DFT results

crystal & symmetry & case & method & result & observed \\
\hline
Al$_{31}$Os & Pm$\bar{3}$m, no. 221 & dilute Os impurity & DFT (r2SCAN) & impurity solution enthalpy -1.31 eV; dopant solution energy at the solubility limit 0.82 eV; ΔV per solute atom -7.9 Å³; dopant–vacancy binding energy -0.06 eV & - \\
Y2Ni5Cu5 & Pmmm & (001) surface & BEEF-vdW, on RPBE's structures & BEEF-vdW adsorption energy of OH -2.07 eV; Cl adsorption energy (BEEF-vdW) -2.62 eV; difference in adsorption energies (Cl minus OH) at the BEEF-vdW level -0.55 eV & - \\
La3Ni3Sn4 & I-43d & (110) surface & DFT (r2SCAN) & adsorption energy E$_{ads}$ of O at the r2SCAN level -1.94 eV; adsorption energy E$_{ads}$ of C at the r2SCAN level 2.38 eV; difference in adsorption energies (C minus O) at the r²SCAN level 4.32 eV & - \\
GeLi$_2$MgTe$_4$ & I$\bar{4}$, no. 82 & - & DFT (r2SCAN) & net magnetic moment μ 0.00 Bohr magnetons per atom & - \\
tetradymite (Bi14Te13S8) & R-3 & - & r²SCAN+rVV10 & ΔH$_f$ -0.33 eV per atom & - \\
GeLu$_2$Te & I4$_1$/amd, no. 141 & - & r²SCAN+rVV10 & shear modulus 48 GPa; E-modulus 117 GPa & - \\
Rb$_3$SbSe$_3$ & P2$_1$3, no. 198 & - & hybrid DFT (HSE06) & calculated E$_g$ 3.14 eV & - \\
TaV2C & Cmcm & (010) surface & DFT (r2SCAN) & adsorption energy E$_{ads}$ of O at the r2SCAN level -3.033 eV & - \\
ZrNb2C3 & P-3m1 & - & DFT (r2SCAN) & phonon-limited resistivity at 300 K along the most conductive direction (r2SCAN) 28.21 μΩ·cm; ratio of the largest to the smallest principal resistivity calculated with r2SCAN 1.04; phonon-limited resistivity at 77 K from the Ziman formula (r2SCAN) 3.09 μΩ·cm; phonon-limited temperature coefficient of resistivity α (r2SCAN, 300 K) 0.426 % per K; τ$_{Drude}$ (300 K, r2SCAN) 5.9 fs; Drude plasma frequency calculated with r2SCAN 5.40 eV & - \\
Al$_3$GaLa & I4mm, no. 107 & - & DFT (r2SCAN) & calculated density 4.65 g/cm3; E$_{compound}$ − E$_{competing}$ phases -2 meV/atom; cohesive energy 3.98 eV per atom; electronic density of states at the Fermi level N(E$_F$) 0.50 per eV per atom & - \\
Co$_3$Fe$_2$ & I4/mmm, no. 139 & - & r²SCAN, from the Fermi surface & mean free-carrier plasma frequency ω$_{pl}$ 6.80 eV & - \\
Ba$_2$Cu$_2$S$_3$ & C2/m, no. 12 & Ni$_{\mathrm{i}}$ & the study of a defect (r²SCAN+rVV10, against HSE06's band edges) & defect formation energy at mid-gap under the most favorable growth conditions 1.36 eV; interstitial E$_f$ at E$_F$ = E$_g$/2 (elemental chemical potential) 1.17 eV & - \\
tetragonal Ir₂DySi₂ & No. 129 & - & DFT (r2SCAN) & elongation of the crystal's equilibrium form 1; flatness of the Wulff polyhedron 1.015; area fraction of the dominant facet family in the Wulff shape 39 %; Wulff-shape surface energy Σγ_hkl A$_{hkl}$/ΣA_hkl 1.83 J m-2; formation energy of a 5 nm nanoparticle -0.922 eV per atom; particle sphericity from the Wulff construction 0.96 & - \\
Mg2HgSe3 & Cmc21 & neutral Mg vacancy, Mg-rich & r²SCAN+rVV10 & defect formation enthalpy ΔH$_f$ 4.87 eV & - \\
Cl$_3$SY$_3$ & R$\bar{3}$, no. 148 & - & r²SCAN+rVV10 & cell volume per atom 25.1 Å3/atom & - \\
Cu$_2$GeRaS$_4$ & P3$_1$21, no. 152 & - & a calculation of effective masses (r²SCAN on HSE06's structure, without spin-orbit coupling) & splitting between the spin-up and spin-down conduction band minima 0.00 eV; interband spacing to the next-higher band at the electron band edge 0.85 eV; minimum splitting between the top two valence bands near the VBM 0.00 eV; effective hole mass m$_h$* along the direction of smallest mass 1.01 m₀; effective hole mass m$_h$* along the direction of largest mass 7.40 m₀; absolute VBM offset between spin channels 0.00 eV & - \\
BeHg$_3$Se$_4$ & I$\bar{4}$2m, no. 121 & B$_{\mathrm{i}}$ & r²SCAN+rVV10 & partial atomic volume of a single added B atom 13.7 Å³; change in total cell magnetisation on addition of one boron atom 0.00 Bohr magnetons & - \\
BaBi$_2$O$_6$ & P$\bar{3}$1m, no. 162 & - & hybrid DFT (HSE06) & cell volume per atom 17.3 Å3/atom & - \\
Ge$_2$Nb$_2$Ni & C2/m, no. 12 & - & DFT (r2SCAN) & net magnetic moment μ 0.00 Bohr magnetons per atom & - \\
Ti4RhAg & P4/mmm & (001) surface & DFT (r2SCAN) & r2SCAN molecular adsorption energy of H$_2$O -0.85 eV & - \\
Bi2O2Se & I4/mmm & - & hybrid DFT (HSE06) & calculated smallest direct gap 2.19 eV; calculated SOC-corrected band gap 0.87 eV; calculated density 9.55 g/cm3; E$_{compound}$ − E$_{competing}$ phases -29 meV/atom & - \\
Ge$_2$LiN$_3$ & Cmc2$_1$, no. 36 & - & DFT (r2SCAN) & hydrogenic donor binding energy 58.1 meV; effective Bohr radius of a hydrogenic donor 13.6 Å; effective static dielectric constant seen by a point charge 9.1 & - \\
MnTe & F-43m & - & r²SCAN+rVV10 & calculated smallest direct gap 1.95 eV & MnTe (zincblende, F-43m): band gap = 3.2 eV (film, s-p bandgap, MBE epilayer, optical reflectance) \\
NiTeO4 & P21/c & - & hybrid DFT (HSE06) & calculated E$_g$ 2.82 eV & - \\